DFT results

crystal; space group; case; method; remark; result; experiment
D88 pentatitanium trisilicide; -; -; r²SCAN; -; enthalpy of formation -0.80 eV per atom; formation enthalpy = -580 kJ/mol (298 K)
Ge (111) contacted by Ca5Si3; -; -; r²SCAN; -; specific interfacial energy 0.0234 J m⁻²; -
fcc Pd (100) deposited on tetragonal BaSrTi2O6 (110) [perovskite (100)]; -; -; r2SCAN+rVV10 with HSE06 band edges; this method failed a lab check: a barrier's change between two metals on one substrate; "E_c − E_F at the interface 0.530 eV; E_F − E_v at the interface 2.78 eV"; -
cubic BaZrO3 (110)/trigonal CuScS2 (11-20) junction; -; -; r2SCAN+rVV10 with HSE06 band edges; -; "valence-band offset (BaZrO3 minus CuScS2) -3.01 eV; conduction-band offset (BaZrO3 minus CuScS2) -0.184 eV"; -
Hf2ZnN (hafnium zinc nitride); #194; (0001) facet; GGA-PBEsol; -; specific surface energy 1.86 J m⁻²; -
trigonal La2O3 (0001)/hexagonal WSe2 (0001) junction; -; -; r2SCAN+rVV10 with HSE06 band edges; -; "valence-band offset (La2O3 minus WSe2) -1.57 eV; conduction-band offset (La2O3 minus WSe2) 2.29 eV"; -
VCo4Ga3; I4/mmm; -; r²SCAN; -; bulk modulus B 187 GPa; -
Cmce KO(110) on Fd-3m Si(100), fit 2; -; -; r2SCAN+rVV10; -; "work of separation (WoS) 1.25 J m⁻²; shortest film–substrate distance 1.74 Å; interface dipole -3.61 eV"; -
tetragonal Ti5Si4 (100) deposited on rhombohedral NaErS2 (0001); -; -; r2SCAN+rVV10 with HSE06 band edges; "this method failed a lab check: a barrier's change between two metals on one substrate; 4f levels left out"; "E_c − E_F at the interface 0.621 eV; E_F − E_v at the interface 2.52 eV"; -
cubic CdSe (111)A/α-Cr2O3 (0001) junction; -; -; r2SCAN+rVV10 with HSE06 band edges; -; "valence-band offset (CdSe minus Cr2O3) 0.981 eV; conduction-band offset (CdSe minus Cr2O3) -2.17 eV"; -
film of cubic TiC (100) on cubic InP (100); -; -; r2SCAN+rVV10; -; "shortest film–substrate distance 1.77 Å; interface dipole -0.726 eV"; -
D03 Fe3Ga; #225; -; r²SCAN; -; total magnetic moment per atom 1.92 Bohr magnetons per atom; -